Computed values

- OH-terminated amorphous SiO₂ (4.1 OH nm⁻²), dicarbonyl(cyclopentadienyl)cobalt adsorbed on a full inhibitor layer of (dimethylamino)trimethylsilane (bound by SiMe3(NMe2) + H* → SiC3H9* + C2H7N; 2.8 per nm²), less one molecule per cell,, surface cell area 1.45 nm²: r2SCAN+rVV10 (remark: one patch of a glass that a learned potential made; the slab has a lower form) shortest distance from the molecule's Co to an inhibitor's H 2.93 Å, height of the precursor's Co above the undisturbed layer's top heavy atom 1.0 Å, net Bader charge of the adsorbed molecule 0.01 e